DFT results

PBEsol run on Si: silicon with 2 C and 1 O added, and 2 Si removed, structure 5504a5 finished: relative energy (starting structure = 0) = -0.55 eV